An O atom (neighbours Zn at 1.91 Å (which has 4 O), Zn at 1.96 Å (3 O), Zn at 2.03 Å (4 O), In at 2.16 Å (5 O); 2.51 Å from the defect) at an O vacancy (charge 0; the missing O was bonded to 1 In and 3 Zn; nearest metals Zn at 1.7 Å, Zn at 1.7 Å, Zn at 1.7 Å, In at 2.5 Å and In at 3.4 Å) in a-In-Zn-O (cation ratio In:Zn = 1:5) was studied in LAK on r²SCAN geometries (remark: such values missed their lab check; a learned potential made the glass), where its ¹⁷O QCC (C_Q) equals 1.93 MHz and its η (EFG) equals 0.82.
Within r²SCAN on HSE06 geometries, the P–Ti complex (PC–TiSi) in 4H-silicon carbide (4H polytype, charge 0, spin 1/2, on the quasi-cubic site of C and the quasi-cubic site of Si, about Cs symmetry, nucleus: Si with 4 C at 1.84 to 1.94 Å, 2.69 Å from the atom with the most spin, mean of 2 alike) (remark: not fully relaxed) is found to have an integrated spin magnetization in the atom's Voronoi volume of 0.024 electrons.
Within r²SCAN+rVV10, a shorted FeCAP made of (001)-oriented Pca21 HfO2 and Mo(110) electrodes (8 cation planes thick, bcc Mo strained to fit the film, abrupt single-domain model, polarization counted from cubic fluorite, with 1 O added for each outermost cation at its top interface, polarized away from the top interface, planes counted from the interface that the polarization points away from) (remark: not checked against measurements) is found to have an avg. cation Bader charge, cation plane no. 7 of 2.65 e and an avg. cation Bader charge, cation plane no. 8 of 2.31 e.
A surface Zn atom (bonded to 3 O, and to N of the adsorbate; 0.1 Å above the adsorbate-free surface's top heavy atom; one of 2 alike) beside the adsorbed product of the step SiH2(NEt2)2 → SiH2(NEt2)* + NEt2* on bare wurtzite ZnO(10-10) (coverage 0.75 per nm²) was studied in r²SCAN ΔSCF on r²SCAN+rVV10 geometries (remark: its lab check passed, but had no case like this; the product may have lower forms), where its Zn 2p3/2 BE shift from the substrate signal equals -0.02 eV, its initial-state term of ΔE_B(Zn 2p3/2) relative to the substrate line equals 0.02 eV and its final-state contribution to the Zn 2p3/2 core-level shift relative to the substrate peak equals -0.04 eV.